{"compound": "MgBi2HfO6", "space_group": "No. 146", "method": "r2SCAN", "formation energy [eV/atom]": -2.34}
{"compound": "Y2TeS", "space_group": "No. 166", "method": "PBEsol", "volume [Å³/atom]": 24.1}
{"compound": "Ti2HfZn", "space_group": "No. 139", "method": "PBEsol", "bulk modulus [GPa]": 115}
{"compound": "PbSi4C5", "space_group": "I-4", "method": "PBEsol", "formation energy [eV/atom]": 0.12}
{"compound": "Sc2ZnAl", "space_group": "No. 123", "method": "LDA", "remark": "doubtful: it includes the strain energy of another functional's geometry", "formation energy [eV/atom]": -0.42}
{"compound": "SrAg5", "space_group": "No. 216", "method": "vdW-DF", "formation energy [eV/atom]": -0.22}
{"compound": "Ca2Pt5AuAl4", "space_group": "No. 65", "method": "WC", "volume [Å³/atom]": 17.9}
{"compound": "TaPd", "space_group": "No. 129", "system": "-1.5% isotropic strain within the (001) plane", "method": "PBEsol+SOC", "remark": "doubtful", "mean Fermi velocity [10⁵ m/s]": 4.289}